## clean (11-20) face of GaN, reaction GaCl(g) → GaCl* (adsorption of a growth species), 1.14 nm² cell
HSE06-D3(BJ)//r²SCAN+rVV10 results
remark: not checked against measurements
ΔE_ads (negative when energetically favorable): -2.14 eV

## reaction step Ta(NH3)Br(ad) → Ta(HBr)(NH2)(ad) over ε-TaN(10-11) with nitrogen termination
RPBE//rev-vdW-DF2 results
remark: this method puts whole depositions too far uphill
reaction energy with each species adsorbed separately: 1.61 eV

## aqueous conversion of [Ti(OH)3(H2O)3] (octahedral, doublet) to [Ti(OH)3(H2O)2] (trigonal bipyramidal, doublet), balanced by liquid water
PBE0-D3(BJ)/SMD//B3LYP-D4 with no outer waters results
remark: not checked against measurements
ΔG⦵ at 25 °C: -5.0 kJ/mol

## gas-phase dissociation Ir(thd)(CO)2 → Ir(thd)(CO) + CO, thd: 2,2,6,6-tetramethyl-3,5-heptanedionato
ωB97M-V//ωB97X-D3(BJ) results
remark: not checked against measurements; far from the other functionals
bond dissociation energy at 0 K: 2.82 eV

## the aqueous cleavage of the Si-N bond of SiF3-NH2 (a cluster model of silicon nitride) by HF with H3O⁺, 3 further explicit waters, etchant at 1 mol/L, its parts already together, associative path
ωB97M-V/C-PCM//B3LYP-D4 results
remark: this method missed its lab check
ΔG of the reactant complex vs. separated reactants (25 °C): 37.2 kJ/mol
free energy of TS1 with respect to the isolated reactants at 25 °C (Si–F formation with 2 H transfers): 45.9 kJ/mol
ΔG(INT1, adduct) at 25 °C relative to separated reactants: -53.5 kJ/mol
G(TS2) − ΣG(isolated reactants) for the Si–O bond-forming step at 25 °C: -50.7 kJ/mol
second-intermediate free energy referenced to the free reactants (adduct, 25 °C): -63.1 kJ/mol
ΔG‡(TS3) relative to separated reactants (Si–N scission + 2 H transfers, 25 °C): 9.1 kJ/mol

## reactant complex (RC) for the insertion reaction RuOF4 + SiH2 → RuO(SiH2F)F3 in the gas phase, singlet
PW6B95-D3(BJ)//ωB97X-D3(BJ) results
remark: not checked against measurements; spin-contaminated
relative enthalpy at 298 K (vs. separated reactants): -298.1 kJ/mol

## Cu2SnTe3 (#44), r2SCAN structure, axes a < c < b
r2SCAN results
remark: without dispersion, so weakly bound layers or chains may lie too far apart; its Fermi surface is small, so slight doping could change this greatly; it has a gap, or nearly one, in some functional, so may be no metal
Sharvin conductance per unit area through the (001) plane: 0.0291 ×10¹⁵ S/m²
Sharvin conductance per unit area through the (100) plane: 0.0372 ×10¹⁵ S/m²
Sharvin conductance per unit area through the (010) plane: 0.0210 ×10¹⁵ S/m²
Sharvin conductance per unit area through the (110) plane: 0.0360 ×10¹⁵ S/m²
Sharvin conductance per unit area through the (101) plane: 0.0360 ×10¹⁵ S/m²
Sharvin conductance per unit area through the (011) plane: 0.0290 ×10¹⁵ S/m²

## gas-phase DEA pathway of Co(CO)(NO)(PH3) with Co(NO)(PH3)⁻ as the ionic fragment and CO as the neutral fragment
PBE0-D3(BJ)//ωB97X-D3(BJ) results
remark: not checked against measurements
reaction threshold energy from thermochemistry at 0 K: 1.01 eV